Simulation summary

formula & system & functional & remark & result \\
\hline
oxidation of the Si-Sn bond in the SiGeSn cluster model SiH$_{3}$-SnH$_{3}$ by aqueous peracetic acid & reactants plus 3 explicit H2O, etchant conc. 1 M, multistep oxidative route & ωB97M-V/C-PCM//B3LYP-D4 & this method missed its lab check; the change with temperature is unreliable & base-10 logarithm of the per-bond Eyring rate in s⁻¹ at 80 °C and an etchant concentration of 1 mol L⁻¹ -4.8 \\
Ge-O bond breaking by H$_{3}$PO$_{4}$(aq) in a cluster model of germanium (Ge(GeH$_{3}$)$_{3}$-OH) & 3 extra explicit H2O, [etchant] = 1 M, associative pathway & LC-ωPBE-D3(BJ)/SMD//B3LYP-D4 & this method missed its lab check; rough, as its top isn't a saddle & base-10 logarithm of the per-bond Eyring rate in s⁻¹ at 25 °C and an etchant concentration of 1 mol L⁻¹ 4.8 \\
cleavage of the Si-C bond of SiF$_{3}$-CH$_{2}$F by water in aqueous solution, with SiF$_{3}$-CH$_{2}$F as a cluster model of a low-k film as made or after a plasma & 3 additional explicit water molecules, pure water, associative mechanism & LC-ωPBE-D3(BJ)/SMD//B3LYP-D4 & this method missed its lab check; the change with temperature is unreliable & log10 of the per-bond transition state theory rate in s⁻¹ at 80 °C in pure H2O -7.5; log10 of the per-bond transition state theory rate in s⁻¹ at 160 °C in pure H2O -5.2 \\
H$_{2}$O$_{2}$-mediated cleavage of the W–N bond in aqueous solution (O–O bond preserved, oxidised tungsten nitride surface modelled as a WO$_{2}$(OH)-NHWO$_{2}$OH cluster) & 3 additional explicit water molecules, 1 M etchant, pathway in which the metal first binds the incoming group & LC-ωPBE-D3(BJ)/SMD//B3LYP-D4 & this method missed its lab check; the change with temperature is unreliable; the metal has fewer neighbors than in many solids, so may react far more easily than its film; the metal may hold too few waters; ωB97M-V's barriers on metals are below measured ones; forms with a further bridge, which can be much lower, were left out & base-10 logarithm of the per-bond Eyring rate in s⁻¹ at 80 °C and an etchant concentration of 1 mol L⁻¹ 7.6 \\
reaction of aqueous HF$_{2}$⁻ with Sn(OH)$_{3}$–OGa(OH)$_{2}$(H$_{2}$O) breaking the Sn–O bond (cluster model of an oxide of In, Ga, Zn or Sn, e.g. IGZO or ITO) & 3 additional explicit water molecules, 1 M etchant, pathway in which the metal first binds the incoming group & PBE0-D3(BJ)/SMD//B3LYP-D4 & this method missed its lab check; the change with temperature is unreliable; the metal has fewer neighbors than in many solids, so may react far more easily than its film; the metal may hold too few waters; ωB97M-V's barriers on metals are below measured ones; forms with a further bridge, which can be much lower, were left out & base-10 logarithm of the per-bond Eyring rate in s⁻¹ at 80 °C and an etchant concentration of 1 mol L⁻¹ 7.9 \\
cleavage of the Sc–O bond by aqueous F⁻ in the ScCl$_{2}$(H$_{2}$O)-OSc(OH)$_{2}$(H$_{2}$O) cluster model of Sc$_{2}$O$_{3}$ & 3 additional explicit water molecules, 1 M etchant, pathway in which the metal first binds the incoming group & PBE0-D3(BJ)/SMD//B3LYP-D4 & this method missed its lab check; the change with temperature is unreliable; another path, with a much lower barrier, may be taken instead; the metal has fewer neighbors than in many solids, so may react far more easily than its film; the metal may hold too few waters; ωB97M-V's barriers on metals are below measured ones; forms with a further bridge, which can be much lower, were left out & base-10 logarithm of the per-bond Eyring rate in s⁻¹ at 80 °C and an etchant concentration of 1 mol L⁻¹ 6.3 \\
wet-etch step in which HF and H$_{3}$O⁺ in water jointly break the V-O bond of the V$_{2}$O$_{5}$ cluster model VO(OH)$_{2}$-OVO(OH)$_{2}$ & route starting with metal binding of the new group, in 1 M pre-associated etchant with 3 extra explicit solvent waters & ωB97M-V/C-PCM//B3LYP-D4 & this method missed its lab check; the change with temperature is unreliable; the metal has fewer neighbors than in many solids, so may react far more easily than its film; the metal may hold too few waters; ωB97M-V's barriers on metals are below measured ones; forms with a further bridge, which can be much lower, were left out & per-bond log10 TST rate (rate in s⁻¹) for 1 M preassociated etchant at T = 80 °C 3.7 \\
the aqueous cleavage of the Si-O bond of SiH(GeH3)2-OH (a cluster model of SiGe) by HF with H3O⁺ & 3 further explicit waters, etchant at 1 mol/L, its parts already together, associative path & r²SCAN-D4/SMD//B3LYP-D4 & this method missed its lab check; the change with temperature is unreliable & per-bond log10 TST rate (rate in s⁻¹) for 1 M preassociated etchant at T = 80 °C 4.3 \\
NH$_{3}$-assisted reaction of H2O with Si(SiH$_{3}$)$_{2}$F-H (Si cluster model) that breaks the Si–H bond in aqueous solution & 3 extra explicit H2O, [etchant] = 1 M, associative pathway & LC-ωPBE-D3(BJ)/SMD//B3LYP-D4 & this method missed its lab check; the change with temperature is unreliable & base-10 logarithm of the per-bond Eyring rate in s⁻¹ at 80 °C and an etchant concentration of 1 mol L⁻¹ 3.3 \\
the aqueous oxidation of the Ge-Si bond of GeH(SiH3)2-SiH3 (a cluster model of SiGe) by H2O2 with F⁻ & 3 further explicit waters, etchant at 1 mol/L, its parts already together, multistep oxidation & r²SCAN-D4/SMD//B3LYP-D4 & this method missed its lab check; the change with temperature is unreliable; ωB97M-V's barriers for Ge and SiGe are far above those from measured etch rates & per-bond log10 TST rate (rate in s⁻¹) for 1 M preassociated etchant at T = 80 °C 2.5 \\
hydrolytic Si–N bond cleavage in the silicon nitride model cluster SiF$_{3}$–N(SiH$_{3}$)$_{2}$ by water with CH₃COOH assistance in the aqueous phase & 3 extra explicit H2O, [etchant] = 1 M, associative pathway & r²SCAN-D4/SMD//B3LYP-D4 & this method missed its lab check; the change with temperature is unreliable; ωB97M-V's Si-N barriers are far below those from measured etch rates & base-10 logarithm of the per-bond Eyring rate in s⁻¹ at 80 °C and an etchant concentration of 1 mol L⁻¹ 5.9 \\
wet-etch step in which HF and H$_{3}$O⁺ in water jointly break the Zr-O bond of the ZrO$_{2}$ cluster model Zr(OH)$_{2}$F-OZr(OH)$_{3}$ & route starting with metal binding of the new group, in 1 M pre-associated etchant with 3 extra explicit solvent waters & r²SCAN-D4/SMD//B3LYP-D4 & this method missed its lab check; the change with temperature is unreliable; the metal has fewer neighbors than in many solids, so may react far more easily than its film; the metal may hold too few waters; ωB97M-V's barriers on metals are below measured ones; forms with a further bridge, which can be much lower, were left out & per-bond log10 TST rate (rate in s⁻¹) for 1 M preassociated etchant at T = 80 °C 5.9 \\
aqueous oxidation of the Si-H bond of Si-H at a corner of a ten-atom cage cut from silicon and capped with H, as on a (111) face (a cluster model of silicon) by H2SO5 & 3 additional explicit water molecules, 1 M preassociated etchant, single-step oxidation & ωB97M-V/C-PCM//B3LYP-D4 & this method missed its lab check; the change with temperature is unreliable; B3LYP-D4 and ωB97M-V disagree, so the saddle may be misplaced; probably too high, as this functional overestimates saddles with a long O-O bond & per-bond log10 TST rate (rate in s⁻¹) for 1 M preassociated etchant at T = 80 °C -10.0; per-bond log10 TST rate (rate in s⁻¹) for 1 M preassociated etchant at T = 130 °C -8.2 \\
aqueous Ti(OH)$_{3}$-OTi(OH)$_{3}$ + HCl reaction (Ti–O cleavage, TiO$_{2}$ cluster model) & route starting with metal binding of the new group, in 1 M pre-associated etchant with 3 extra explicit solvent waters & ωB97M-V/C-PCM//B3LYP-D4 & this method missed its lab check; the change with temperature is unreliable; the metal has fewer neighbors than in many solids, so may react far more easily than its film; the metal may hold too few waters; ωB97M-V's barriers on metals are below measured ones; forms with a further bridge, which can be much lower, were left out & per-bond log10 TST rate (rate in s⁻¹) for 1 M preassociated etchant at T = 80 °C 6.3 \\
aqueous-phase oxidation of Ge(SiH$_{3}$)$_{3}$-SiH$_{3}$ (a cluster representing SiGe) at the Ge-Si bond by the ClO⁻ ion & reactants plus 3 explicit H2O, etchant conc. 1 M, multistep oxidative route & r²SCAN-D4/SMD//B3LYP-D4 & this method missed its lab check; the change with temperature is unreliable; only the oxidant's O transfer was searched, and its Cl transfer may be much faster; ωB97M-V's barriers for Ge and SiGe are far above those from measured etch rates & base-10 logarithm of the per-bond Eyring rate in s⁻¹ at 80 °C and an etchant concentration of 1 mol L⁻¹ 4.6 \\
Si–O bond cleavage in Si(CH$_{2}$CH$_{2}$CF$_{3}$)(CH$_{3}$)$_{2}$-OSiH$_{3}$ (silylated oxide or low-k film cluster model) by HF$_{2}$⁻ in aqueous solution & 3 extra explicit H2O, [etchant] = 1 M, associative pathway & r²SCAN-D4/SMD//B3LYP-D4 & this method missed its lab check; the change with temperature is unreliable & base-10 logarithm of the per-bond Eyring rate in s⁻¹ at 80 °C and an etchant concentration of 1 mol L⁻¹ -1.2 \\